Simulation summary

With r2SCAN+DMFT at 600 K with no U on the anions, paramagnetic, at long wavelengths, we obtain for MnNiCu₂O₄ (space group C2/c) (double counting: following, bands: r2scan, kelvin: 600, wavelength: 633) a DMFT refractive index n in the long-wavelength limit of 2.54.
Calculations on Zn₇CdSe₈ (space group F4̄3m) with r²SCAN yield an E_f of -0.83 eV/atom.